crystal  space group  theory  remark  magnetic moment [μB per atom]
double perovskite Ba2MnMoO6  Fm-3m  r²SCAN  -  0.0
KBaPt2As2  P-6m2  r²SCAN  -  0.0
Zr2Co2In  P4/mbm  r²SCAN  -  0.0
OH2SeCl2  P-1  r²SCAN+D4  -  0.0
Rb2MnV2O7  P42/mnm  r²SCAN+U  -  0.0
WSb2O6  Pc  r²SCAN+D4  -  0.0
Li4SiO4  I41/amd  HSE06  -  0.0
FeMo2O4  Cmcm  r²SCAN+U  -  0.0
ZrTe5  Cmcm  r²SCAN+rVV10  -  0.0
Na2CrTiO4  C2/m  r²SCAN+U  the magnetic order is undecided  0.2
Li5VO4F  Cm  r²SCAN  -  0.0
RuRh3Pd6  P3m1  PBE  -  0.0
CuGe4P3  Amm2  r²SCAN  -  0.0
Co2WCl7  P2/c  r²SCAN+U+rVV10  -  0.9
LiRhHg  I4mm  r²SCAN  -  0.0
Si2CN  Pnnm  r²SCAN  -  0.0